Computed values

When ZrMnPt (P4/nmm) is calculated with r2SCAN (remark: not the ground state), the DOS within ~0.2 eV of E$_F$ is 0.578 states/eV per atom, the near-E$_F$ spin polarization is -33.99 % and the largest local spin magnetic moment μ$_{spin}$ is 4.248 μ_B.
We ran r2SCAN on cubic MnNiTaTi (No. 216) (under biaxial strain of +0.5% in the (001) plane) and found that its DOS within ~0.2 eV of E$_F$ is 1.102 states/eV per atom, its mean magnitude of the group velocity on the Fermi surface is 2.813 10⁵ m/s, its E$_{strain}$ is 0.576 meV per atom and its average in-plane stress (σ$_{xx}$ + σ$_{yy}$)/2 (tensile > 0) is 1.318 GPa.
We ran r2SCAN+SOC on YPd2Al (P63/mmc) (+1.12% shear strain between [11-20] and [1-100]) and found that its DOS within ~0.2 eV of E$_F$ is 0.549 states/eV per atom, its E$_{strain}$ is 0.213 meV per atom and its shear stress τ is 0.357 GPa.
When MgSc3Pd2 (P4/mmm) is calculated with WC, the DOS within ~0.2 eV of E$_F$ is 0.858 states/eV per atom.
We ran HSE06 on tetragonal CaPt$_3$Ti$_2$ (No. 123) and found that its DOS within ~0.2 eV of E$_F$ is 0.556 states/eV per atom.
When tetragonal Ta$_2$VW$_3$ (No. 123) (cell parameters taken from TiTa$_2$W$_3$) is calculated with r2SCAN+SOC, the DOS within ~0.2 eV of E$_F$ is 0.846 states/eV per atom.
When trigonal S$_5$TeZr$_3$ (No. 156) ([11$\bar{2}$0] axis strained uniaxially by +3%) is calculated with HSE06+D3(BJ), the DOS within ~0.2 eV of E$_F$ is 0.136 states/eV per atom, the E$_{strain}$ is 7.527 meV per atom and the uniaxial stress σ (positive in tension) is 3.504 GPa.
We ran r2SCAN on Pb2LaS3 (P-3m1) and found that its DOS within ~0.2 eV of E$_F$ is 0.571 states/eV per atom.
We ran SG4 on TiW5 (P-3m1) and found that its DOS within ~0.2 eV of E$_F$ is 0.494 states/eV per atom.
We ran HSE06 on trigonal As$_3$In$_4$N (No. 156) (cell parameters taken from In$_4$NP$_3$) and found that its DOS within ~0.2 eV of E$_F$ is 0.043 states/eV per atom.
We ran SCAN on Hf3TaN4 (P4/mmm) (on the lattice of Hf3ZrN4) and found that its DOS within ~0.2 eV of E$_F$ is 0.291 states/eV per atom.
When tetragonal BaCa$_2$CuSr (No. 123) is calculated with r2SCAN+SOC, the DOS within ~0.2 eV of E$_F$ is 0.961 states/eV per atom.
When ScNi₄Ag (F-43m) (constrained to the NdNi₄Ag lattice) is calculated with HSE06, the DOS within ~0.2 eV of E$_F$ is 0.426 states/eV per atom.
We ran r2SCAN+rVV10 on trigonal Al$_2$La$_2$NiPd$_3$ (No. 156) and found that its DOS within ~0.2 eV of E$_F$ is 0.573 states/eV per atom.
We ran WC on tetragonal FePd$_5$V$_2$ (No. 139) (cell parameters taken from Co$_2$FePd$_5$) and found that its DOS within ~0.2 eV of E$_F$ is 1.016 states/eV per atom, its near-E$_F$ spin polarization is -18.95 % and its largest local spin magnetic moment μ$_{spin}$ is 3.151 μ_B.
We ran LDA+SOC on cubic Ca$_3$CuSr (No. 221) (remark: doubtful) and found that its DOS within ~0.2 eV of E$_F$ is 1.177 states/eV per atom.
We ran PBEsol on orthorhombic PdV$_5$ (No. 65) (under 4.5 GPa) and found that its DOS within ~0.2 eV of E$_F$ is 0.873 states/eV per atom.
We ran HSE03 on cubic AlGaPdRu (No. 216) and found that its DOS within ~0.2 eV of E$_F$ is 0.304 states/eV per atom and its mean magnitude of the group velocity on the Fermi surface is 5.601 10⁵ m/s.
We ran r2SCAN-L on rhombohedral C$_3$SiSn (No. 166) (cell parameters taken from GeSiC$_3$) and found that its DOS within ~0.2 eV of E$_F$ is 0.115 states/eV per atom.
When cubic NO$_3$Sc$_4$ (No. 221) is calculated with OFR2, the DOS within ~0.2 eV of E$_F$ is 0.319 states/eV per atom.
When tetragonal CuIr$_2$Zn$_5$ (No. 139) is calculated with LDA (remark: doubtful: the average over energy may be far from the value at the Fermi level itself, and can even change the other way), the DOS within ~0.2 eV of E$_F$ is 0.365 states/eV per atom.
We ran PBEsol on tetragonal Al$_2$Si (No. 129) (cell parameters taken from Mg$_2$Si) and found that its DOS within ~0.2 eV of E$_F$ is 0.530 states/eV per atom.
When rhombohedral Sn$_2$Te$_6$Ti (No. 148) is calculated with r2SCAN, the DOS within ~0.2 eV of E$_F$ is 0.675 states/eV per atom.
We ran r2SCAN on rhombohedral AlAu$_2$La (No. 166) and found that its DOS within ~0.2 eV of E$_F$ is 0.714 states/eV per atom and its mean magnitude of the group velocity on the Fermi surface is 4.918 10⁵ m/s.
We ran LDA on CuInSn (P42/mmc) and found that its DOS within ~0.2 eV of E$_F$ is 0.331 states/eV per atom.
When rhombohedral CoNi$_3$ (No. 166) ((0001) biaxial strain, ε$_∥$ = +2.4%, ε$_⊥$ = 0) is calculated with PBEsol, the DOS within ~0.2 eV of E$_F$ is 1.323 states/eV per atom, the mean magnitude of the group velocity on the Fermi surface is 2.776 10⁵ m/s, the near-E$_F$ spin polarization is -74.38 %, the largest local spin magnetic moment μ$_{spin}$ is 1.748 μ_B, the E$_{strain}$ is 20.31 meV per atom and the average in-plane stress (σ$_{xx}$ + σ$_{yy}$)/2 (tensile > 0) is 12.09 GPa. In experiments on unstrained CoNi3 (Fm-3m), the ordered moment is 1.9 μB (for Co, neutron diffraction).
When CaLu2SbN (P4/mmm) is calculated with r2SCAN+SOC, the DOS within ~0.2 eV of E$_F$ is 0.719 states/eV per atom.
When SiSTe (R-3m) is calculated with HSE06+D3(BJ), the DOS within ~0.2 eV of E$_F$ is 0.253 states/eV per atom.
We ran PBEsol on tetragonal Co$_6$TaW (No. 123) and found that its DOS within ~0.2 eV of E$_F$ is 0.919 states/eV per atom, its G$_H$ is 164.5 GPa, its modulus of elasticity (Hill average) is 415.2 GPa, its stiffness matrix element C11 is 452.8 GPa, its stiffness matrix element C12 is 209.2 GPa and its stiffness matrix element C13 is 209.8 GPa.
We ran PBEsol on tetragonal Au$_2$BaGaGe (No. 119) (under biaxial strain of -2.25% in the (110) plane) and found that its DOS within ~0.2 eV of E$_F$ is 0.455 states/eV per atom, its E$_{strain}$ is 4.708 meV per atom and its average in-plane stress (σ$_{xx}$ + σ$_{yy}$)/2 (tensile > 0) is -1.425 GPa.
When cubic CoFeSiTa (No. 216) is calculated with HSE06, the DOS within ~0.2 eV of E$_F$ is 0.093 states/eV per atom, the near-E$_F$ spin polarization is 99.50 %, the G$_H$ is 108.6 GPa, the modulus of elasticity (Hill average) is 282.3 GPa, the stiffness matrix element C11 is 341.6 GPa and the stiffness matrix element C12 is 181.6 GPa.
We ran HSE06 on cubic Cu$_4$InSc (No. 216) ([001] axis strained uniaxially by +0.8%) and found that its DOS within ~0.2 eV of E$_F$ is 0.071 states/eV per atom, its E$_{strain}$ is 0.357 meV per atom and its uniaxial stress σ (positive in tension) is 1.018 GPa.